First-principles data

ZnGaSnSb3 (Imm2) / r2SCAN+rVV10 / visible light transmittance of a film 10 nm thick 32 % / −ε′/ε″ (1550 nm) 0.00 / R(1550 nm) 41 % / ΔR between polarizations at 1550 nm 2 points
CoB (cobalt monoboride) (Pnma) / r2SCAN / visible light transmittance of a film 10 nm thick 20 % / −ε′/ε″ (633 nm) 0.08 / R(633 nm) 61 % / ΔR between polarizations at 633 nm 18 points / average interband ε2 from 800 to 2500 nm 41.7 / mean absorption cross section per unit volume of a small sphere in water at wavelengths from 700 to 1350 nm 2.9 μm² per μm³
LaAuSn (P63mc) / r2SCAN / visible light transmittance of a film 10 nm thick 27 % / −ε′/ε″ (633 nm) 0.33 / R(633 nm) 63 % / ΔR between polarizations at 633 nm 18 points
CaNi2Ge2 (I4/mmm) / r2SCAN / visible light transmittance of a film 10 nm thick 45 % / −ε′/ε″ (633 nm) 0.19 / R(633 nm) 44 % / ΔR between polarizations at 633 nm 9 points / average interband ε2 from 800 to 2500 nm 21.2 / mean absorption cross section per unit volume of a small sphere in water at wavelengths from 700 to 1350 nm 8.7 μm² per μm³
ordered HgSe0.75S0.25 (P-4m2) / r2SCAN+rVV10 / visible light transmittance of a film 10 nm thick 47 % / −ε′/ε″ (633 nm) 0.00 / R(633 nm) 30 % / ΔR between polarizations at 633 nm 0 points / a* − b* -4.9
CaIn2Bi2 (P6_3/mmc) / r2SCAN / visible light transmittance of a film 10 nm thick 19 % / −ε′/ε″ (633 nm) 0.00 / R(633 nm) 48 % / ΔR between polarizations at 633 nm 3 points / average interband ε2 from 800 to 2500 nm 4.2 / mean absorption cross section per unit volume of a small sphere in water at wavelengths from 700 to 1350 nm 1.54 μm² per μm³
Ag2ZnSnTe3Se (Cm) / r2SCAN+rVV10 / visible light transmittance of a film 10 nm thick 60 % / −ε′/ε″ (633 nm) 0.00 / R(633 nm) 28 % / ΔR between polarizations at 633 nm 5 points / average interband ε2 from 800 to 2500 nm 4.2 / mean absorption cross section per unit volume of a small sphere in water at wavelengths from 700 to 1350 nm 3.4 μm² per μm³
NdMgGa (P-62m) / r2SCAN / visible light transmittance of a film 10 nm thick 19 % / −ε′/ε″ (633 nm) 0.091 / R(633 nm) 60 % / ΔR between polarizations at 633 nm 2 points